Simulation summary

crystal & symmetry & case & theory & remark & theoretical E$_{g}$ (direct) [eV] \\
\hline
PSe$_{2}$S$_{3}$F & P1, no. 1 & - & rVV10 & - & 1.106 \\
ordered Hf$_{0.5}$Ti$_{0.5}$SiO$_{4}$ & C222, no. 21 & uniaxial strain ∥ [010]: -2.25% & DD-PBE0 & - & 4.778 \\
MgSrSSe & R3m, no. 160 & - & LDA & doubtful: the result may owe much to the strain of another method's geometry & 2.410 \\
ScHAt$_{2}$ & P6$_{3}$/mmc, no. 194 & - & rVV10 & - & 1.923 \\